Calculated properties

MACE-MPA-0 (machine-learned potential) run on MgCoNi2C (P4/mmm), neutral C vacancy, 30-atom cell, from the pure elements finished: E_form = 0.2 eV
r2SCAN run on BiTeO4 (Cc), neutral point defect Bi_Te (6-fold site), relative to the pure elements, supercell of 24 atoms (remark: doubtful) finished: E_form = 2.6 eV
PBEsol run on TiCu2Al (P4mm), neutral point defect V_Ti (site 1 of 3), relative to the pure elements, supercell of 48 atoms finished: E_form = 1.8 eV
PBEsol run on TiSi5C6 (R3), neutral point defect V_Si (site 1 of 3), relative to the pure elements, supercell of 48 atoms finished: E_form = 8.1 eV